Simulation summary

Crystal  Case  Theory  Remark  Result
hydroxylated monoclinic ZrO2(-111), with 4.5 bridging OH per nm², carrying the product of O-H* + Ru(EtCp)2 → O-Ru(EtCp)* + EtCpH  H2 adsorbed, 1.33 nm² cell  r2SCAN+rVV10  the precursor's own reaction is doubtful  supercell dipole moment change due to adsorption, positive when the positive end points to the vacuum 0.11 e Å; zero-point energy (ZPE) contribution to the adsorption energy 0.16 eV; entropy change upon adsorption within the harmonic approximation, T = 250 °C, p = 1 bar -122 J/(mol K)
clean TiN(100) surface  H2 adsorbed on a full inhibitor layer of acetylacetone (enol) (bound by Hacac → C5H7O2* + ½ H2; 3.4 per nm²), 1.78 nm² cell  r2SCAN+rVV10  -  supercell dipole moment change due to adsorption, positive when the positive end points to the vacuum 0.00 e Å; adsorption-induced work function change -0.01 eV; zero-point energy (ZPE) contribution to the adsorption energy 0.14 eV; entropy change upon adsorption within the harmonic approximation, T = 250 °C, p = 1 bar -109 J/(mol K)
pristine Cu(111)  triethylaluminium adsorbed, 0.88 nm² cell  r2SCAN+rVV10  crowded by its periodic images  supercell dipole moment change due to adsorption, positive when the positive end points to the vacuum 0.31 e Å; adsorption-induced work function change -0.63 eV; zero-point energy (ZPE) contribution to the adsorption energy -0.03 eV; entropy change upon adsorption within the harmonic approximation, T = 250 °C, p = 1 bar -196 J/(mol K)
pristine Ru(0001)  AlCl3 adsorbed, 1.01 nm² cell  r2SCAN+rVV10  -  supercell dipole moment change due to adsorption, positive when the positive end points to the vacuum -0.29 e Å; adsorption-induced work function change 0.50 eV; zero-point energy (ZPE) contribution to the adsorption energy 0.01 eV; entropy change upon adsorption within the harmonic approximation, T = 250 °C, p = 1 bar -160 J/(mol K)